Computed values

We ran HSE06 hybrid DFT on Cu2ZnIn2Se2S3 in Cm, #8 and found that its electron band mass is 0.14 m₀. When ordered Cs0.5Li0.5H2N in Pm, #6 is calculated with rMS-RPBEl, the electron band mass is 0.48 m₀. We ran DFT (PBEsol) on ordered HfSn0.5Ge0.5O4 in Cmm2, #35 and found that its electron band mass is 0.41 m₀. When CsRbLiAlH6 in P3m1 is calculated with TASK, the electron band mass is 0.49 m₀.